4H-SiC (P6₃mc, no. 186), F substitutional on C, 4H polytype, charge 0, spin 1/2, on the quasi-cubic site of C, about Cs symmetry, nucleus: Si with 4 C at 1.89 to 1.90 Å, 2.65 Å from the atom with the most spin, mean of 2 alike / HSE06 hybrid DFT (remark: the isotropic part lacks core polarization) / isotropic ²⁹Si hyperfine coupling a: -11.7 MHz / axial ²⁹Si hyperfine coupling b (A∥ = a + 2b): -1.67 MHz
Σ3 (111)[11̄0] symmetric tilt CSL boundary in CsCl-type NiAl with Ni substituted by Ru, Ni substitutional site, 2.6 Å off the boundary plane, 1 solute/0.57 nm² / r2SCAN meta-GGA (remark: not checked against measurements) / segregation energy from a substitutional site in bulk NiAl (negative if bound): -0.18 eV
rutile GeO2 (P42/mnm), interstitial C / HSE06 hybrid DFT (remark: a further charge may be stable; a lower state may be missing; this method missed its lab check) / highest stable charge: 4 e / lowest stable charge: 0.00 e
RhPb (P6/mmm) / RPBE (remark: not checked against measurements; the lattice has imaginary phonons at 295 K in one or more functionals) / Fermi surface area summed over both spins: 19.1 Å⁻² / mean Fermi velocity: 7.44 ×10⁵ m/s / density of states at the Fermi level: 0.374 states/(eV atom)